crystal  space group  case  theory  remark  result
cubic Laves phase YCo2  Fd-3m  +0.8% biaxial strain in the (111) plane  MACE-MPA-0 (machine-learned potential)  -  elastic strain energy 0.909 meV/atom; mean in-plane stress (negative in compression) 1.174 GPa
C10H6Se2  P-1  at 1.5 GPa  r2SCAN+rVV10  -  electron band mass 1.14 m_e
trigonal Mo2W2S7Te  P3m1, No. 156  -  GFN1-xTB (tight binding)  doubtful: it relaxed to a cell whose proportions differ from the given one's by over 8%  direction-averaged hole mass mh (harmonic mean) 0.884 m_e; shear modulus (VRH average) 36.10 GPa; isotropic Young's modulus in the Voigt–Reuss–Hill (VRH) scheme 91.00 GPa; C11 189.5 GPa; C12 29.03 GPa
Ba2SrY3Ag3Al3  Imm2  -  PBEsol  -  cell volume per atom 26.9 Å^3/atom